Computed values

formula & system & method & remark & lower limit of log10 of the uptake rate on Cu(100) over that on Si3N4 (250 °C) & lower limit of log10 of the uptake rate on Cu(100) over that on Si3N4 (400 °C) & lower limit of log10 of the uptake rate on Cu(100) over that on Si3N4 (550 °C) & upper limit of log10 of the uptake rate on Cu(100) over that on Si3N4 (250 °C) & upper limit of log10 of the uptake rate on Cu(100) over that on Si3N4 (400 °C) & upper limit of log10 of the uptake rate on Cu(100) over that on Si3N4 (550 °C) \\
\hline
clean Cu(100) vs. a-Si$_3$N$_4$ bearing 4.3 NH$_2$/nm² and 4.3 NH/nm² & initial uptake of MoF6 with no inhibitor, precursor at 10 Pa & transition-state theory on optB88-vdW//r2SCAN+rVV10 (no better than guessing on published processes) & r2SCAN+rVV10 missed its lab check on sticking probabilities; first steps on ideal surfaces, not a film's selectivity; one patch of a glass that a learned potential made; the limits are for a further step that takes 1 s or no time; the slab has a lower form; this approach missed its lab check on selectivity; uptake on Cu(100) may be too high & -9.8 & -9.5 & -10.5 & 0.5 & -0.6 & -0.2 \\